Ti6Ga2C (P4/mmm) was studied in LDA (VWN), where its density of states N(E) averaged over approximately EF ± 0.2 eV equals 1.058 states/eV per atom.
Li2AgSn (Fm-3m) was studied in DFT (PBEsol), where its density of states N(E) averaged over approximately EF ± 0.2 eV equals 0.283 states/eV per atom, its avg. Fermi velocity vF equals 10.85 10⁵ m/s, its directionally averaged bare plasma frequency equals 7.274 eV and its orientation-averaged ρλ product equals 10.06 10⁻¹⁶ Ω m².
TaV3Ga2C2 (P3m1) was studied in DFT (PBEsol), where its density of states N(E) averaged over approximately EF ± 0.2 eV equals 0.547 states/eV per atom, its polycrystalline shear modulus in the Voigt-Reuss-Hill approximation equals 129.2 GPa, its Young's modulus (Voigt–Reuss–Hill average) equals 316.9 GPa, its elastic constant C11 equals 354.3 GPa, its elastic constant C12 equals 90.67 GPa and its elastic constant C13 equals 133.0 GPa.
Within BEEF-vdW, Sr2Pd3O5 (Cmmm) is found to have a density of states N(E) averaged over approximately EF ± 0.2 eV of 0.714 states/eV per atom.
Y2AuAg (Fm-3m) was studied in r2SCAN meta-GGA, where its density of states N(E) averaged over approximately EF ± 0.2 eV equals 0.554 states/eV per atom, its avg. Fermi velocity vF equals 4.972 10⁵ m/s, its directionally averaged bare plasma frequency equals 4.477 eV and its orientation-averaged ρλ product equals 14.84 10⁻¹⁶ Ω m².
Within r2SCAN+SOC, TiCu2Ga (P63/mmc) is found to have a density of states N(E) averaged over approximately EF ± 0.2 eV of 0.454 states/eV per atom.
Within DFT-LDA, Mn5Sn (Cmmm) is found to have a density of states N(E) averaged over approximately EF ± 0.2 eV of 1.036 states/eV per atom, a degree of spin polarisation around EF of 1.03 % and a largest atomic spin magnetic moment of 2.862 μ_B.
Within DFT (PBEsol), W5Mo3 (Im-3m) (on the lattice of Ta5Mo3) is found to have a density of states N(E) averaged over approximately EF ± 0.2 eV of 0.509 states/eV per atom.
MgAu2Al (P4/mmm) was studied in HISS+SOC, where its density of states N(E) averaged over approximately EF ± 0.2 eV equals 0.219 states/eV per atom and its avg. Fermi velocity vF equals 12.65 10⁵ m/s.
Within r2SCAN meta-GGA, ordered YSb0.2P0.8 (Immm) (+4.5% shear deformation between [010] and [001]) is found to have a density of states N(E) averaged over approximately EF ± 0.2 eV of 0.100 states/eV per atom, a strain energy of 6.709 meV/atom and a τ of 1.952 GPa.
GaSi5 (P-6m2) was studied in DFT (PBEsol), where its density of states N(E) averaged over approximately EF ± 0.2 eV equals 0.436 states/eV per atom, its directionally averaged bare plasma frequency equals 13.19 eV, its ħω_p,ab equals 14.23 eV, its unscreened plasma frequency along c equals 10.79 eV, its orientation-averaged ρλ product equals 4.661 10⁻¹⁶ Ω m² and its bulk resistivity × MFP, basal plane equals 4.116 10⁻¹⁶ Ω m².
Lu3GeS2 (P-3m1) was studied in r2SCAN+D3(BJ)-ATM+SOC, where its density of states N(E) averaged over approximately EF ± 0.2 eV equals 0.256 states/eV per atom.
Within r2SCAN+SOC, Ti3Zn2Ga (P4/mmm) ((001) in-plane biaxial strain of -1.5%) is found to have a density of states N(E) averaged over approximately EF ± 0.2 eV of 0.897 states/eV per atom, a strain energy of 2.817 meV/atom and a direction-averaged in-plane stress σip (positive for tension) of -2.099 GPa.
Ti2CSb (P63/mmc) was studied in TM, where its density of states N(E) averaged over approximately EF ± 0.2 eV equals 0.654 states/eV per atom.
Hf2NbSe2Te4 (P3m1) was studied in r2SCAN meta-GGA, where its density of states N(E) averaged over approximately EF ± 0.2 eV equals 0.370 states/eV per atom.
InP (Fm-3m) (using the ScP cell parameters) was studied in MS2, where its density of states N(E) averaged over approximately EF ± 0.2 eV equals 0.445 states/eV per atom and its avg. Fermi velocity vF equals 7.481 10⁵ m/s.